DFT results

Calculations on BiMnO(AsO4) (space group P-1) with r2SCAN+U yield a rms displacement along one axis at 0 K (Bi) of 0.032 Å, a rms displacement along one axis at 0 K (Mn) of 0.045 Å, a rms displacement along one axis at 0 K (As) of 0.036 Å and a rms displacement along one axis at 0 K (O) of 0.060 Å.
With r2SCAN, we obtain for La3Ni4Si4 (space group Immm) a plasma energy (a) of 3.7 eV, a plasma energy (b) of 3.4 eV and a plasma energy (c) of 2.8 eV.